{"formula": "YTc2", "sg": "Pnma", "xc": "r2SCAN meta-GGA", "ρ [g/cm^3]": 8.52, "formation energy with respect to competing phases [meV atom⁻¹]": 32, "cohesive energy Ec [eV per atom]": 5.69, "density of states at the Fermi level [per eV per atom]": 0.96}
{"formula": "SrCd2Sb2", "sg": "Pnma", "xc": "r²SCAN+rVV10", "ρ [g/cm^3]": 6.16, "formation energy with respect to competing phases [meV atom⁻¹]": 84, "cohesive energy Ec [eV per atom]": 2.59}